{"compound": "Sr4Pt", "space_group": "P2/m, no. 10", "system": "lattice parameters set to Ba4Pt values", "method": "DFT-PBEsol", "DOS near EF (about ±0.2 eV) [states/eV per atom]": 0.735}
{"compound": "V2Te", "space_group": "I4/mmm", "method": "PET-OMat-S (machine-learned potential)", "c44 [GPa]": 30.63, "VRH Poisson's ratio": 0.341, "polycrystalline longitudinal elastic wave velocity vl [km s⁻¹]": 4.696, "S-wave velocity of the polycrystalline material [km s⁻¹]": 2.308, "Debye temperature ΘD from the average sound velocity [K]": 304.4}
{"compound": "Mg2ZnTe3", "space_group": "Cc, no. 9", "method": "DFT-PBEsol", "min. optical phonon freq. at Γ (imag. as negative) [cm-1]": 37.69}
{"compound": "NbTiGeSi3", "space_group": "C2, no. 5", "method": "HISS", "mean atomic volume [Å3/atom]": 14}
{"compound": "L12 Ni3Sn", "space_group": "Pm-3m", "method": "r2SCAN+rVV10", "DOS near EF (about ±0.2 eV) [states/eV per atom]": 0.657, "mean Fermi speed [10⁵ m/s]": 1.522, "directionally averaged bare plasma frequency [eV]": 1.725, "orientationally averaged ρλ figure of merit [10⁻¹⁶ Ω m²]": 27.52}
{"compound": "CdP2 (cadmium diphosphide)", "space_group": "I4_122, no. 98", "method": "DFT-PBEsol", "calculated energy gap [eV]": 0.7, "lab value": "CdP2 (phase not stated): band gap = 2.02 eV"}
{"compound": "SnCl3Br", "space_group": "Pmn2_1, no. 31", "method": "MACE-MPA-0+D3(BJ) (machine-learned potential)", "min. optical phonon freq. at Γ (imag. as negative) [cm-1]": 24.13}
{"compound": "InGaB3Sb5", "space_group": "Cm, no. 8", "method": "DFT (r2SCAN)", "mass density [g/cm³]": 5.980, "average distance from each atom to its closest neighbor [Å]": 2.388, "lattice parameter along the a axis [Å]": 20.80, "b [Å]": 3.964, "c-axis length [Å]": 5.790, "angle β between the conventional lattice vectors a and c [degrees]": 106.2}
{"compound": "Ca3ZnO4", "space_group": "Cmmm, no. 65", "system": "-2.4% axial strain along [001] at fixed cross-section", "method": "DFT (r2SCAN)", "average distance from each atom to its closest neighbor [Å]": 2.272, "shortest Zn–neighbor distance in the first coordination shell [Å]": 2.217, "maximum distance from Zn to its first-shell neighbors [Å]": 2.361}
{"compound": "MgHfAg2", "space_group": "Fm-3m, no. 225", "method": "DFT (LDA)", "DOS near EF (about ±0.2 eV) [states/eV per atom]": 0.463, "mean Fermi speed [10⁵ m/s]": 5.662, "isotropic shear modulus μ (Hill approximation) [GPa]": 40.66, "Hill-averaged Young's modulus [GPa]": 109.7, "c11 [GPa]": 145.7, "c12 [GPa]": 108.4}
{"compound": "Co3TlAl2", "space_group": "P4/mmm, no. 123", "method": "DFT (r2SCAN)", "min. optical phonon freq. at Γ (imag. as negative) [cm-1]": 79.50}
{"compound": "In4AlPAs4", "space_group": "Imm2", "system": "at 3 GPa", "method": "DFT-PBEsol", "min. optical phonon freq. at Γ (imag. as negative) [cm-1]": 39.45}
{"compound": "CsAgSeF6", "space_group": "P312", "method": "PBEsol+D3(BJ)", "remark": "doubtful", "hole effective mass (harmonic mean over directions) [mₑ]": 8.969}
{"compound": "Pb4Cd2S3Se3", "space_group": "C2/m, no. 12", "system": "+1.5% strain applied along the [010] axis", "method": "DFT (r2SCAN)", "strain-induced change in total energy [meV/atom]": 1.231, "axial stress under uniaxial loading (tensile positive) [GPa]": 1.012}
{"compound": "ScIn2AlN4", "space_group": "R3m, no. 160", "method": "DFT (r2SCAN)", "remark": "doubtful", "hole effective mass (harmonic mean over directions) [mₑ]": 0.624}
{"compound": "Na2PtI6", "space_group": "R-3, no. 148", "system": "-1.5% strain applied along the [11-20] axis", "method": "r2SCAN+D3(BJ)", "remark": "without LO-TO splitting", "top zone-centre optical mode [cm-1]": 178}
{"compound": "LiAlI4 (lithium tetraiodoaluminate)", "space_group": "I-4, no. 82", "system": "-0.5% equibiaxial strain in (100)", "method": "hybrid DFT (HSE06)", "calculated minimum direct band gap [eV]": 4.957, "strain-induced change in total energy [meV/atom]": 0.058, "average in-plane stress (tensile positive) [GPa]": -0.057}
{"compound": "VInBiF6", "space_group": "P3, no. 143", "method": "MACE-MPA-0 (machine-learned potential)", "remark": "doubtful: it relaxed to a cell whose proportions differ from the given one's by over 8%", "min. optical phonon freq. at Γ (imag. as negative) [cm-1]": 12.60}
{"compound": "K2AuBr2Cl2", "space_group": "Cmmm, no. 65", "method": "hybrid DFT (HSE06)", "remark": "without LO-TO splitting", "top zone-centre optical mode [cm-1]": 265}
{"compound": "GaAl2BSb4", "space_group": "Pmm2, no. 25", "method": "PET-OMat-S (machine-learned potential)", "min. optical phonon freq. at Γ (imag. as negative) [cm-1]": 48.48, "direction-averaged lattice contribution to the thermal conductivity at room temperature [W m-1 K-1]": 20.63, "isotopically pure lattice thermal conductivity κ_pure at room temperature, averaged over x, y and z [W m-1 K-1]": 21.05}
{"compound": "La2Ag2SiGa", "space_group": "P3m1", "method": "hybrid DFT (HSE06)", "calculated energy gap [eV]": 0.0}
{"compound": "Mg2SnPb3As4", "space_group": "Pm, no. 6", "method": "optB88-vdW", "remark": "doubtful: it includes the strain energy of another functional's geometry", "formation energy [eV/atom]": -0.2}
{"compound": "Al2AsSb", "space_group": "R3m, no. 160", "system": "+1% strain applied along the [0001] axis", "method": "DFT (r2SCAN)", "mean ε_trans [%]": -0.202}
{"compound": "EuC2 (europium dicarbide)", "space_group": "I4/mmm, no. 139", "system": "+3% equibiaxial strain in (001)", "method": "hybrid DFT (HSE06)", "min. optical phonon freq. at Γ (imag. as negative) [cm-1]": 141.1}